Calculated properties

NbFeAs (F-43m) by revTPSS → hole mass (harmonic mean over directions) 0.891 m_e